1. gas-phase formation of Hf(CH$_3$)$_3$F and Al(CH$_3$)$_2$F from Hf(CH$_3$)$_2$F$_2$ and Al(CH$_3$)$_3$ via ligand exchange: ωB97X-D3(BJ) first reactant's reacting Hf–F bond length 1.91 angstrom, Mayer bond order in reactant 1 of the Hf–F bond involved in the reaction 0.98, Hirshfeld atomic charge on hafnium in reactant 1 0.90 e, length of the reacting Al–C bond in the second reactant 1.96 angstrom, Mayer's bond order for the reacting aluminum-carbon bond in the second-listed reactant 1.05, q$_{Hirshfeld}$(Al) in reactant 2 0.59 e